Computed values

At the HISS level, the (1 1 0) facet of rubidium potassium rhodium fluoride Rb2KRhF6 (space group Fm-3m) (6.3 Å film) shows a computed band gap of 5.5 eV. According to PBEsol, a Sn-for-Te substitution in B3 magnesium telluride (1 in 27) has a net spin moment of the cell of 1.998 μB and a largest spin moment on one atom of 0.552 μB.